Computed values

Q: What does rev-vdW-DF2 give for atomic chlorine on the silicon-terminated (112) face of tetragonal WSi2 precovered with oxygen at 7.2 atoms/nm² (1.24 nm² surface supercell) (remark: the surface itself rearranges; the layer rearranges into a lower form than its reference; the layer has a lower arrangement that the search missed; the search may have missed a lower arrangement of the layer; may include a further rebuilding of the surface)?
A: The shortest bond from adsorbate Cl to surface Si is 2.08 Å.